First-principles data

Formula	System	Theory	Remark	Result
gaseous NbO2F⁺	doublet, cation of: fluorodioxoniobium	ωB97X-D3(BJ)	-	zero-point energy 0.195 eV
gaseous Cu(OEt)⁻	doublet, anion of: ethoxocopper	ωB97X-D3(BJ)	-	zero-point energy 1.856 eV
gaseous InMe(dmp)⁺	singlet, cation of: (3-dimethylaminopropyl)(methyl)indium	ωB97X-D3(BJ)	-	zero-point energy 5.609 eV
gaseous Mo(CO)2(CNMe)	name: dicarbonyl(methyl isocyanide)molybdenum	ωB97X-D3(BJ)	-	zero-point energy 1.756 eV
gaseous Mo(NMe2)2	name: bis(dimethylamido)molybdenum	ωB97X-D3(BJ)	-	zero-point energy 4.448 eV
gaseous GeCl3(OAc)	name: (acetato)trichlorogermane	ωB97X-D3(BJ)	-	zero-point energy 1.542 eV
gaseous Mo(MeCp)(CO)2(NO)	name: dicarbonyl(methylcyclopentadienyl)(nitrosyl)molybdenum	ωB97X-D3(BJ)	-	zero-point energy 3.776 eV
gaseous SbHMe	name: hydrido(methyl)antimony	ωB97X-D3(BJ)	-	zero-point energy 1.145 eV; lowest harmonic wavenumber ν̃_min 162 cm⁻¹; highest vibrational frequency in the harmonic approximation 3175 cm⁻¹
gaseous ReO3F	name: fluorotrioxorhenium	ωB97X-D3(BJ)	-	zero-point energy 0.340 eV; lowest harmonic wavenumber ν̃_min 247 cm⁻¹; highest vibrational frequency in the harmonic approximation 1112 cm⁻¹
gaseous InO(OH)⁺	doublet, cation of: hydroxooxoindium	ωB97X-D3(BJ)	-	zero-point energy 0.396 eV
gaseous Ir(acac)3⁺	doublet, cation of: tris(acetylacetonato)iridium	ωB97X-D3(BJ)	-	zero-point energy 9.366 eV
gaseous AlMe(OiPr)	name: isopropoxo(methyl)aluminium	ωB97X-D3(BJ)	-	zero-point energy 3.649 eV
gaseous BMe(OH)⁻	singlet, anion of: hydroxo(methyl)boron	ωB97X-D3(BJ)	-	zero-point energy 1.416 eV; lowest harmonic wavenumber ν̃_min 86 cm⁻¹; highest vibrational frequency in the harmonic approximation 3955 cm⁻¹
gaseous CH2FBr⁺	doublet, cation of: bromofluoromethane	ωB97X-D3(BJ)	-	zero-point energy 0.792 eV; lowest harmonic wavenumber ν̃_min 272 cm⁻¹; highest vibrational frequency in the harmonic approximation 3109 cm⁻¹
gaseous LaF⁻	doublet, anion of: lanthanum monofluoride	ωB97X-D3(BJ)	-	zero-point energy 0.029 eV; vibrational constant ωe 473 cm⁻¹
gaseous MoMe3⁻	quintet, anion of: trimethylmolybdenum	ωB97X-D3(BJ)	a ground state's spin is unsure	zero-point energy 2.736 eV
gaseous YCl3(C2H4)	name: trichloro(ethylene)yttrium	ωB97X-D3(BJ)	-	zero-point energy 1.534 eV
gaseous Si(CF3)2⁻	doublet, anion of: bis(trifluoromethyl)silicon	ωB97X-D3(BJ)	-	zero-point energy 0.734 eV
gaseous Mn(OAc)	name: (acetato)manganese	ωB97X-D3(BJ)	-	zero-point energy 1.391 eV; lowest harmonic wavenumber ν̃_min 34 cm⁻¹; highest vibrational frequency in the harmonic approximation 3194 cm⁻¹
gaseous Fe(NO)2⁺	doublet, cation of: dinitrosyliron	ωB97X-D3(BJ)	-	zero-point energy 0.371 eV; lowest harmonic wavenumber ν̃_min 63 cm⁻¹; highest vibrational frequency in the harmonic approximation 2002 cm⁻¹
gaseous BHBr2	name: dibromoborane	ωB97X-D3(BJ)	-	zero-point energy 0.381 eV
gaseous CuHCl	name: chlorohydridocopper	ωB97X-D3(BJ)	-	zero-point energy 0.179 eV
gaseous CrF⁻	quintet, anion of: chromium monofluoride	ωB97X-D3(BJ)	-	zero-point energy 0.033 eV; vibrational constant ωe 540 cm⁻¹
gaseous SbFCl⁺	singlet, cation of: chlorofluoroantimony	ωB97X-D3(BJ)	-	zero-point energy 0.086 eV